Computed values

RPBE predicts that Al diffusion in bulk hcp Ru (remark: the same calculation in r2SCAN missed its lab check) has an energy of substitutional Al relative to the lowest-energy Al configuration there of 0.00 eV and an energy of substitutional Al paired with an Ru-site vacancy, relative to the lowest-energy Al state there of 2.46 eV.